Calculated properties

At the DFT (PBEsol) level, orthorhombic AlCu2Sn3 [Fmm2] (-2.4% uniaxial strain parallel to [010]) shows a lowest zone-center optical phonon frequency (negative if imaginary) of 76.15 cm^-1.
At the PET-OMat-S (machine-learned potential) level, rhombohedral ordered Mg0.6Hg0.4O [R-3m] shows a lowest zone-center optical phonon frequency (negative if imaginary) of -85.22 cm^-1.
At the HSE06 hybrid DFT level, tetragonal Au2Nb2Sr [I4/mmm] shows a lowest zone-center optical phonon frequency (negative if imaginary) of 46.92 cm^-1.
At the PET-OMat-S (machine-learned potential) level, monoclinic CuNb [P2/m] shows a lowest zone-center optical phonon frequency (negative if imaginary) of 41.81 cm^-1.
According to DFT (PBEsol), Pd2InF8 [C2/m] (+1% uniaxial strain along [010]) has a lowest zone-center optical phonon frequency (negative if imaginary) of 56.84 cm^-1.
At the DFT (PBEsol) level, rhombohedral ordered Ba0.5Sr0.5SO4 [R-3] (at 5 GPa) shows a lowest zone-center optical phonon frequency (negative if imaginary) of 58.41 cm^-1.
At the PET-OMat-S (machine-learned potential) level, LaPd4Zn2 [I4/mmm] shows a lowest zone-center optical phonon frequency (negative if imaginary) of 53.31 cm^-1.
At the DFT (PBEsol) level, monoclinic O12Se3Te [P2] (+1.5% [001]/[010] shear strain) shows a lowest zone-center optical phonon frequency (negative if imaginary) of 63.77 cm^-1.
At the HSE06 hybrid DFT level, rhombohedral Au2LaPd [R3m] shows a lowest zone-center optical phonon frequency (negative if imaginary) of 33.63 cm^-1.
According to PET-MAD-S 1.6 (machine-learned potential), orthorhombic GePdSiTi [Pmn2_1] has a lowest zone-center optical phonon frequency (negative if imaginary) of 102.9 cm^-1.
At the DFT (PBEsol) level, rhombohedral B2PSb [R3m] shows a lowest zone-center optical phonon frequency (negative if imaginary) of 147.1 cm^-1, a κl,avg (300 K) of 161.3 W/(m·K), a lattice contribution to the thermal conductivity normal to the c axis at 300 K of 177.6 W/(m·K), a c-axis lattice thermal conductivity at 300 K of 128.7 W/(m·K) and a mean κ_lat of the monoisotopic crystal at T = 300 K of 201.4 W/(m·K).
According to DFT (PBEsol), orthorhombic Ru2Y2Zn [Immm] has a lowest zone-center optical phonon frequency (negative if imaginary) of 113.3 cm^-1.
According to DFT (PBEsol), tetragonal AuIr4Ni [P4/mmm] has a lowest zone-center optical phonon frequency (negative if imaginary) of 59.50 cm^-1.
According to DFT (PBEsol), Y3AgAl3Si2 [P-62m] has a lowest zone-center optical phonon frequency (negative if imaginary) of 104.5 cm^-1, a phonon-limited basal-plane resistivity at 300 K of 46.23 μΩ cm, a phonon contribution to the c-axis resistivity at 300 K of 84.82 μΩ cm, an electron-phonon mass enhancement parameter λ of 0.527 and a 300 K electron mean free path of 4.308 nm.
At the r2SCAN meta-GGA level, tetragonal CaHN [I4mm] (lattice fixed to that of SrHN) shows a lowest zone-center optical phonon frequency (negative if imaginary) of 44.51 cm^-1, an average ε∞ of 4.231, an orientationally averaged refractive index in the long-wavelength limit of 2.057 and a ne − no of -0.127.
At the r2SCAN meta-GGA level, trigonal Ga5InSb6 [P3m1] shows a lowest zone-center optical phonon frequency (negative if imaginary) of 27.62 cm^-1.